First-principles data

formula & space group & functional & result \\
\hline
hexagonal IrZn & #187 & r²SCAN & zz component of the Zn electric-field-gradient tensor in its principal axis system -7.26 ×10²¹ V/m²; EFG asymmetry (Zn) 0.00; unsigned quadrupole coupling constant (QCC) of Zn 21.4 MHz; maximum zinc nuclear quadrupole resonance (NQR) frequency 6.42 MHz \\
Na15Pb4 & I-43d & HSE06 & maximum magnitude of the atomic-sphere moment μ(Pb) 0.11 μB \\
tetragonal ScHfIrAu & #99 & r²SCAN & ρλ figure of merit along the worst transport axis 15.5 ×10⁻¹⁶ Ω m² \\
Ni5Ga2Sb & I4/mmm & r²SCAN & volume magnetization μ$_{0M}$ 0.051 T; spin polarization ratio at the Fermi level -1 % \\
triclinic CuAsO$_{2}$ & #2 & r2SCAN + spin-orbit coupling & electronic band gap at the r2SCAN+SOC level 1.36 eV \\
BaZnCr2O8 & R-3 & r²SCAN & average electron effective mass 6.10 m₀ \\
monoclinic Pd$_{8}$Si$_{2}$P & #12 & r²SCAN & R(450 nm) 49 %; R(550 nm) 54 %; R(633 nm) 53 %; R(650 nm) 53 % \\
orthorhombic Pt$_{2}$Cu$_{3}$Ga$_{8}$ & #65 & r²SCAN & interband part of Im ε(ω) at a photon energy of 3 eV 15; interband part of Im ε(ω) at a photon energy of 5 eV 6.1 \\
cubic Ag$_{2}$MoO$_{4}$ & #227 & r²SCAN & shortest Mo–O bond length 1.78 Å; shortest Ag–O bond length 2.47 Å \\
cubic Ti$_{6}$Os$_{7}$Al$_{16}$ & #225 & r²SCAN & shear modulus G 80.3 GPa; modulus of elasticity 207 GPa; ν 0.29; crystallographic density D$_{x}$ 7.65 g/cm^3; hydrostatic bulk modulus 165 GPa; A$_{U}$ 0.82 \\
cubic LaIn$_{2}$ & #227 & r²SCAN & average atomic basin volume of lanthanum from Bader analysis 26.3 Å³; average atomic basin volume of indium from Bader analysis 27.8 Å³ \\
tetragonal AgZn$_{2}$GaS$_{4}$ & #121 & HSE06 & calculated smallest valence-to-conduction band separation at the same k-point 2.72 eV; calculated band gap with SOC 2.71 eV \\
orthorhombic FePd$_{4}$Au & #47 & r²SCAN & ΔH$_{f}$ -0.12 eV/atom \\
monoclinic Mg$_{5}$Al$_{2}$ & #12 & r²SCAN & aluminum 3p density of states at the Fermi energy per eV per aluminum atom 0.46 \\
tetragonal Sc$_{3}$Rh$_{2}$ & #123 & r²SCAN & bare intraband plasma frequency ħω_p 3.36 eV; minimum principal-axis bare plasma energy ħω_p,min 2.53 eV; lowest plasmon excitation energy 11.57 eV; plasmonic figure of merit −ε′/ε″ at 633 nm 0.30; solar absorptance α$_{s}$ (opaque) 43 %; visible light transmittance of a 10 nm film 41 % \\
Sc3Pt4Al7 & C2/m & r²SCAN & scandium 3d density of states at the Fermi energy per eV per scandium atom 0.80; platinum 5d density of states at the Fermi energy per eV per platinum atom 0.18; aluminum 3p density of states at the Fermi energy per eV per aluminum atom 0.31 \\